Computed values

When a freestanding 1.19-nm-thick (111)-oriented thin film of Au (Fm-3m) (5-layer slab) is calculated with RPBE on rescaled r2SCAN geometries (remark: this method missed its lab check on elements' work functions), the work function is 5.02 eV. We ran r2SCAN on a free-standing [111] NW (diameter 0.57 nm) of Ta (Im-3m) (4 atoms per unit cell) (remark: this method missed its lab check on elements' work functions; partly reconstructed from the ideal cut; magnetic here, unlike the bulk, perhaps spuriously) and found that its work function is 3.86 eV. When a pseudomorphic W film on Pt(100) (3 monolayers) is calculated with r2SCAN+rVV10, the work function is 4.84 eV, the shortest distance from the first layer to substrate Pt is 2.71 Å, the Bader charge per atom of the first layer is 0.51 e, the magnitude of the top layer's Hirshfeld spin moment per atom is 0.00 μB and the top layer's d-band centre relative to the Fermi level is 0.02 eV. When pseudomorphic Cu on graphene (3 monolayers) is calculated with r2SCAN+rVV10, the work function is 5.05 eV, the shortest distance from the first layer to substrate C is 3.33 Å, the Bader charge per atom of the first layer is -0.02 e, the magnitude of the top layer's Hirshfeld spin moment per atom is 0.00 μB and the top layer's d-band centre relative to the Fermi level is -2.72 eV. When the Mo(100) surface carrying 1.3 adsorbed fluorine atoms per nm², with no termination before adsorption (0.79 nm² surface cell) is calculated with r2SCAN+rVV10 (remark: a rebuilt layer, which a real surface needn't reach; r2SCAN+rVV10's magnetism here may be an artefact; this method missed its lab check on level shifts), the work function is 4.31 eV and the change in work function from the unmodified surface is 0.16 eV. When a freestanding 3.06-nm-thick (111)-oriented thin film of NiAl (Pm-3m) (37-layer slab, Al-terminated on both sides) is calculated with RPBE on rescaled r2SCAN geometries (remark: this method missed its lab check on elements' work functions), the work function is 4.25 eV. We ran rev-vdW-DF2 on an adlayer of SiH on Rh(111) (1.01 nm² cell) and found that its work function (15.9 per nm²) is 4.27 eV and its mean Bader charge per adsorbate (15.9 per nm²) is 0.48 e. When one Au atom on free-standing graphene with a single C vacancy (where it lands, in a periodic sheet of 71 atoms) is calculated with r2SCAN+rVV10, the work function (on the atom's side) is 4.10 eV. When an adlayer of iPr-dad on Si-terminated CoSi2(111) (1.49 nm² cell, iPr-dad: 1,4-diisopropyl-1,4-diazabutadiene) is calculated with rev-vdW-DF2 (remark: a forced packing, past saturation), the work function (2.7 per nm²) is 3.47 eV, the mean Bader charge per adsorbate (2.7 per nm²) is -1.33 e, the work function (3.4 per nm²) is 3.04 eV and the mean Bader charge per adsorbate (3.4 per nm²) is -1.37 e. When an adlayer of OH on the Al termination of RuAl(100) (surface cell area 1.07 nm²) is calculated with rev-vdW-DF2, the work function (7.4 per nm²) is 3.48 eV, the mean Bader charge per adsorbate (7.4 per nm²) is -0.90 e, the work function (14.9 per nm²) is 3.60 eV and the mean Bader charge per adsorbate (14.9 per nm²) is -0.86 e. We ran r2SCAN on a free-standing [100] NW (diameter 0.82 nm) of RhAl (Pm-3m) (wire stoichiometry Al6Rh6, 12 atoms in the 1D unit cell) (remark: this method missed its lab check on elements' work functions) and found that its work function is 4.23 eV. We ran RPBE//r2SCAN+rVV10 on a rearranged form of bare C54-TiSi2(001), after adsorbing 15.3 Cl per nm² (1.57 nm² surface cell) (remark: a rebuilt layer, which a real surface needn't reach) and found that its work function is 5.48 eV and its change in work function from the unmodified surface is 1.18 eV. When a full inhibitor layer of 1-octanethiol (bound by OctSH → C8H17S* + ½ H2) on clean (111) facet of Cu (1.48 nm² supercell, coverage of 6.1 molecules/nm²) is calculated with r2SCAN+rVV10, the work function is 2.94 eV. When the Ag(100) surface carrying 0.8 adsorbed bromine atoms per nm², with no termination before adsorption (1.33 nm² surface cell) is calculated with rev-vdW-DF2//r2SCAN+rVV10 (remark: r2SCAN+rVV10 missed its lab check on level shifts), the work function is 4.74 eV and the change in work function from the unmodified surface is 0.21 eV. We ran r2SCAN+rVV10 on pseudomorphic Al on W(110) (3 monolayers) and found that its work function is 4.05 eV, its shortest distance from the first layer to substrate W is 2.66 Å, its Bader charge per atom of the first layer is 0.67 e and its magnitude of the top layer's Hirshfeld spin moment per atom is 0.00 μB. When an adlayer of atomic Cl on Al-terminated Al3Ta(110) (1.4 nm² cell) is calculated with rev-vdW-DF2 (remark: the surface itself rearranges; may be far too high, as forms that rebuild the surface were set aside), the work function (12.9 per nm²) is 5.44 eV and the mean Bader charge per adsorbate (12.9 per nm²) is -0.82 e.